Calculated properties

With hybrid DFT (HSE06), we obtain for In6GaPAs6 in P1 a calculated widest gap near the Fermi level of 0.322 eV and a calculated gap between filled and empty levels of 0.322 eV.